DFT-PBEsol gives Ga5N3As2 (R3m, no. 160) a lowest zone-center optical phonon frequency (negative if imaginary) of 43.27 cm^-1.
DFT-r2SCAN gives RbKBaSrBr6 (R3, no. 146) a lowest zone-center optical phonon frequency (negative if imaginary) of 40.34 cm^-1, an average high-frequency dielectric constant of 2.566, an isotropically averaged refractive index n(λ → ∞) of 1.602 and a birefringence (ne − no) of -0.008.
WC predicts that CsBiIn2Br6 (R3) has a lowest zone-center optical phonon frequency (negative if imaginary) of 27.30 cm^-1.
DFT-PBEsol gives γ-CsPbI3 (Pnma) (-0.5% biaxial strain in the (001) plane) a lowest zone-center optical phonon frequency (negative if imaginary) of 16.83 cm^-1.